Computed values

At the ωB97M-V//ωB97X-D3(BJ) level, gaseous Hf(allyl)(NMe2)3 (name: (allyl)tris(dimethylamido)hafnium) shows a N 2p contribution to the hole orbital after ionisation without geometry relaxation of 70 %, a H 1s contribution to the hole orbital after ionisation without geometry relaxation of 16 %, a C 2p contribution to the hole orbital after ionisation without geometry relaxation of 7 %, a Hf 5d contribution to the hole orbital after ionisation without geometry relaxation of 5 % and an RMS radius of the vertically ionized orbital of 2.3 Å.